HSE06 on r2SCAN geometries run on amorphous Ga-Zn-O with Ga:Zn = 1:1, Zn atom (bonded to 4 O; 3.50 Å from the defect) at interstitial H (charge -1; as H on metal; nearest metals Zn at 1.6 Å, Zn at 2.0 Å, Zn at 3.2 Å, Ga at 3.2 Å and Zn at 3.5 Å) (remark: such values missed their lab check; a learned potential made the glass; usually not the lowest form at this charge) finished: QCC C_Q for Zn-67 = 29.8 MHz
HSE06 on r2SCAN geometries run on amorphous Ga-Zn oxide (Ga:Zn = 1:5), Zn atom (bonded to 4 O at 1.86 to 2.21 Å), defect-free, quenched sample 4 (remark: such values missed their lab check; a learned potential made the glass) finished: QCC C_Q for Zn-67 = 49.7 MHz
r²SCAN run on a-In–Ga–Zn–O with cation ratio In:Ga:Zn = 2:1:3, Zn atom (bonded to 4 O at 1.95 to 2.02 Å), quenched, defect-free, sample ID 4 (remark: such values missed their lab check; a learned potential made the glass) finished: QCC C_Q for Zn-67 = 13.4 MHz, EFG tensor asymmetry = 0.70
r²SCAN run on amorphous Ga-Zn oxide (Ga:Zn = 1:2), Zn atom (bonded to 4 O at 1.87 to 2.20 Å), defect-free, quenched sample 6 (remark: such values missed their lab check; a learned potential made the glass; the sign means little, as η is near 1) finished: QCC C_Q for Zn-67 = -40.0 MHz, EFG tensor asymmetry = 0.90
r²SCAN run on amorphous In-Zn-O with In:Zn = 1:1, Zn atom (bonded to 4 O; 3.76 Å from the defect) at an O vacancy with one H 4.6 Å away (charge -1; as H on metal; the missing O was bonded to 3 In and 1 Zn; the metals nearest to the vacant site are In at 1.7 Å, In at 2.3 Å, In at 2.5 Å, In at 2.5 Å and Zn at 3.5 Å) (remark: such values missed their lab check; a learned potential made the glass; it may ionize in a larger cell; metals trap two of the electrons, and in HSE06 such forms are almost never as stable as charge +1) finished: QCC C_Q for Zn-67 = 25.6 MHz, EFG tensor asymmetry = 0.51
r²SCAN run on a-In–Ga–Zn–O with cation ratio In:Ga:Zn = 1:3:6, Zn atom (bonded to 4 O; 2.97 Å from the defect) at interstitial H (charge +1; as a hydroxyl; nearest metals Zn at 2.4 Å, Zn at 2.4 Å, Zn at 2.5 Å, Ga at 2.6 Å and Zn at 2.6 Å) (remark: such values missed their lab check; a learned potential made the glass) finished: QCC C_Q for Zn-67 = -14.4 MHz, EFG tensor asymmetry = 0.76
r²SCAN run on amorphous In-Zn-O with In:Zn = 1:5, Zn atom (bonded to 4 O; to 5 O without the defect; 3.19 Å from the defect) at an O vacancy (charge 0; the missing O was bonded to 1 In and 3 Zn; nearest metals Zn at 1.7 Å, In at 1.8 Å, Zn at 2.1 Å, Zn at 2.2 Å and Zn at 3.2 Å) (remark: such values missed their lab check; a learned potential made the glass; includes a lasting rearrangement of the glass) finished: QCC C_Q for Zn-67 = 47.0 MHz, EFG tensor asymmetry = 0.63
r²SCAN run on amorphous In-Zn-O with In:Zn = 1:2, Zn atom (bonded to 5 O and 1 H; to 6 O without the defect; 1.72 Å from the defect) at interstitial H (charge -1; as H on metal; nearest metals Zn at 1.7 Å, Zn at 1.7 Å, Zn at 2.6 Å, Zn at 2.7 Å and Zn at 2.9 Å) (remark: such values missed their lab check; a learned potential made the glass; usually not the lowest form at this charge; includes a lasting rearrangement of the glass) finished: QCC C_Q for Zn-67 = -22.4 MHz, EFG tensor asymmetry = 0.67
r²SCAN run on amorphous In-Zn oxide (In:Zn = 1:3), Zn atom (bonded to 4 O; 3.43 Å from the defect) at an O vacancy with one H 3.4 Å away (charge -1; as H on metal; the missing O was bonded to 3 In and 1 Zn; the metals nearest to the vacant site are In at 1.7 Å, Zn at 2.0 Å, Zn at 2.2 Å, Zn at 2.7 Å and Zn at 3.0 Å) (remark: such values missed their lab check; a learned potential made the glass; it may ionize in a larger cell; metals trap two of the electrons, and in HSE06 such forms are almost never as stable as charge +1) finished: QCC C_Q for Zn-67 = -8.6 MHz, EFG tensor asymmetry = 0.70